With r²SCAN with HSE06 band edges, we obtain for Fe on the Ta site (FeTa) in B-Ta$_2$O$_5$ a luminescence band width at 300 K for capture of an electron by the defect with charge -1 of 0.79 eV.

Calculations on a randomly mixed alloy of (V$_x$Mn$_{1-x}$)$_2$O$_5$ (x = 0.75) (Pmmn, #59) with r²SCAN+rVV10 yield a formation enthalpy of -2.21 eV/atom.